1. Ga2S3 in Imm2, neutral S vacancy, site 2a at 0 0 0.24, S-rich: r2SCAN E_f 1.63 eV
2. YV2Al20 in Fd-3m, neutral aluminum-site vacancy (v_Al), site 16c at 0 0 0, Al-rich: r2SCAN E_f 0.51 eV
3. YbBi2 in Cmcm, neutral ytterbium-site vacancy (VYb), Yb-rich: r²SCAN+rVV10 E_f 2.45 eV
4. Ba2YGaS5 in P-1, neutral yttrium-site vacancy (VY), Y-rich: r²SCAN+rVV10 E_f 8.75 eV
5. AgVP2S6 in P2/c, neutral vanadium-site vacancy (v_V), V-rich: r²SCAN+rVV10 E_f 4.65 eV
6. GeNb3S6 in P63/mcm, neutral Ge vacancy, Ge-rich: r2SCAN E_f 0.37 eV
7. Zr5Te6 in P-3m1, neutral zirconium-site vacancy (VZr), site 6g at 0.3 0 0, Zr-rich: r²SCAN+rVV10 E_f 1.18 eV
8. GaNbO4 in P2/c, neutral O vacancy, site 4g at 0.27 0.39 0.42, O-rich: r2SCAN E_f 5.33 eV
9. La2Mo2O7 in Pnnm, neutral oxygen-site vacancy (VO), site 2a at 0 0 0, O-rich: r²SCAN+U E_f 3.96 eV
10. CaCuIn2 in Cmcm, neutral Ca vacancy, Ca-rich: r2SCAN E_f 2.15 eV
11. Bi3In5S12 in C2/m, neutral S vacancy, site 4i at 0.19 0 0.35, S-rich: r2SCAN E_f 1.63 eV
12. SrPt2ZnAl in I-4m2, neutral Al vacancy, Al-rich: r2SCAN E_f 2.21 eV
13. MgNi2O4 in I41/a, neutral magnesium-site vacancy (VMg), Mg-rich: r²SCAN+U E_f 7.38 eV
14. Y5Mo2O12 in C2, neutral oxygen-site vacancy (VO), site 4c at 0.16 0.25 0.08, O-rich: r²SCAN+U E_f 4.58 eV
15. ZnSiSb2 in I-42d, neutral Si vacancy, Si-rich: r²SCAN+rVV10 (remark: ends as Sb on Si's site beside a vacancy of Sb) E_f 1.77 eV
16. hexagonal YGaO3 in P63cm, neutral gallium-site vacancy (VGa), Ga-rich: r2SCAN E_f 8.57 eV
17. Li2TaNbO6 in R3, neutral oxygen-site vacancy (VO), site 9b at 0.05 0.7 0.28, O-rich: r2SCAN E_f 6.59 eV
18. Mg3Mo2Al18 in Fd-3m, neutral Mo vacancy, Mo-rich: r2SCAN E_f 2.24 eV
19. infinite-layer SrCuO2 in P4/mmm, neutral O vacancy, O-rich: r2SCAN E_f 2.39 eV
20. La2MgMnO6 in R-3, neutral manganese-site vacancy (VMn), Mn-rich: r²SCAN+U E_f 11.08 eV
21. SrHfO3 in Pnma, neutral O vacancy, site 4c at 0.48 0.25 0.57, O-rich: r2SCAN E_f 7.16 eV
22. Hf5TaC6 in C2/m, neutral Hf vacancy, site 2a at 0 0 0, Hf-rich: r2SCAN E_f 8.12 eV
23. chromium gallium carbide (Cr2GaC) in P63/mmc, neutral carbon-site vacancy (VC), C-rich: r2SCAN E_f 1.69 eV
24. Ba4MgAu in P-1, neutral Mg vacancy, Mg-rich: r2SCAN E_f 0.42 eV
25. MoCoB in Pnma, neutral boron-site vacancy (VB), B-rich: r2SCAN E_f 2.86 eV
26. bcc tantalum metal, neutral monovacancy (VTa), Ta-rich: r2SCAN E_f 3.12 eV; vs lab value: Ta (bcc, Im-3m): vacancy formation energy = 2.8 eV
27. KBa4Sb3O in I4/mcm, neutral oxygen-site vacancy (VO), O-rich: r²SCAN+rVV10 E_f 5.77 eV
28. CdI2-type tin(IV) selenide, neutral selenium-site vacancy (VSe), Se-rich: r²SCAN+rVV10 E_f 1.82 eV
29. GaAlO3 in R32, neutral aluminum-site vacancy (VAl), Al-rich: r2SCAN E_f 13.07 eV
30. rutile tantalum(IV) oxide in P42/mnm, neutral tantalum-site vacancy (VTa), Ta-rich: r2SCAN (remark: Another defect let the crystal relax to a form that is 11 meV per atom lower, so the crystal is unstable at 0 K, and these numbers are for the undistorted form) E_f -0.05 eV
31. GaAl3As4 in P-43m, neutral aluminum-site vacancy (VAl), Al-rich: r2SCAN E_f 4.61 eV
32. GaAl7O12 in R-3, neutral aluminum-site vacancy (VAl), site 6c at 0 0 0.35, Al-rich: r2SCAN E_f 12.95 eV